Computed values

| Compound | Space group | System | Functional | Remark | Result |
|---|---|---|---|---|---|
| TiBa2S2Te2 | #139 | - | SevenNet-l3i5 (machine-learned potential) | - | volume 30 Å³/atom |
| MgHgTe2 | P-4m2 | +1% biaxial strain in the (001) plane, other dimensions held | vdW-DF3-opt1 | without LO-TO splitting | highest zone-center phonon 241 cm-1 |